| formula | system | theory | harmonic mean of the directional hole effective masses [m₀] | strain energy [meV/atom] | half-trace of the in-plane stress tensor (compression negative) [GPa] |
|---|---|---|---|---|---|
| cubic barium titanate | ε_biax = -1.6% in the (001) plane | LDA | 1.082 | 8.325 | -6.941 |